Q: What does DFT-r2SCAN give for the (0 0 1) surface of Sr2HfS4 (Pbca)?
A: The surface energy γ is 0.44 J m⁻².

Q: What does DFT-r2SCAN give for the (10-11) surface of ordered Ga0.2Al0.8Sb (R3m) (remark: may be polar)?
A: The surface energy γ is 0.80 J m⁻².

Q: What does DFT-r2SCAN give for the (10-10) surface of Zn4InGaO7 (P63/mmc)?
A: The surface energy γ is 1.12 J m⁻².

Task: estimate the DFT-r2SCAN result for the (0 1 3) surface of TiNiGe (Pnma) (nonmagnetic calculation).
Answer: surface energy γ 2.08 J m⁻²

Q: What does r2SCAN+U give for the (2 0 1) surface of TiV2O6 (Cm) (remark: may be polar)?
A: The surface energy γ is 0.66 J m⁻².

Q: What does DFT-r2SCAN give for the (001) surface of Nb12InSn3 (Pmmm)?
A: The surface energy γ is 2.06 J m⁻².

Q: What does DFT-r2SCAN give for the (111) surface of NiPd3 (Pm-3m)?
A: The surface energy γ is 1.48 J m⁻².

Task: estimate the DFT-r2SCAN result for the (2 1 1) surface of MnCo7 (Im-3m).
Answer: surface energy γ 2.64 J m⁻²

Q: What does r2SCAN+rVV10 give for the (211) surface of Y2Zr2O7 (Fd-3m)?
A: The surface energy γ is 1.87 J m⁻².

Task: estimate the r2SCAN+U result for the (1 0 0) surface of BaV4O9 (P2/c).
Answer: surface energy γ 0.54 J m⁻²

Task: estimate the DFT-r2SCAN result for the (001) surface of BaNi2Ge (Pmmn) (no spin).
Answer: surface energy γ 0.54 J m⁻²

Task: estimate the DFT-PBEsol result for the (1 1 0) surface of HfNb4Sb4 (I4/m).
Answer: surface energy γ 0.97 J m⁻²